First-principles data

Cs3SbO3 (P213), (100)-oriented surface, terminated by 2 Cs over O, from the bulk band edges
functional: hybrid DFT (HSE06)
electron affinity: -0.5 eV

VCoSi (Pnma), (001) surface, ending in V over Si, from the bulk band edges
functional: DFT (r2SCAN)
electron affinity: 3.8 eV

Tl2PbCu(NO2)6 (Fmmm), (010)-oriented surface, terminated by a half-occupied layer of Tl2O4 over N, from the bulk band edges
functional: DFT (r2SCAN)
electron affinity: 5.0 eV

Zn2GeO4 (R-3), (10-11)-oriented surface, terminated by O (out of ZnO) over Zn, Zn, O, Ge, 2 O and O, from the bulk band edges
functional: hybrid DFT (HSE06)
electron affinity: 4.7 eV

double perovskite LiLa2IrO6, (011)-oriented surface, terminated by 2 Li over O, from the bulk band edges
functional: hybrid DFT (HSE06)
electron affinity: 2.8 eV

SrFe3(P2O7)2 (P21/c), (100)-oriented surface, terminated by a half-occupied layer of FeO2 over O, from the bulk band edges
functional: r2SCAN+U
electron affinity: 3.1 eV

La6FeGe2S14 (P3), (10-10) surface, ending in half a plane of Fe over S, from the bulk band edges
functional: DFT (r2SCAN)
electron affinity: 3.6 eV

SmBr3 (Cmcm), (001) surface, ending in Br over SmBr, from the bulk band edges
functional: hybrid DFT (HSE06)
remark: 4f levels left out
electron affinity: 4.1 eV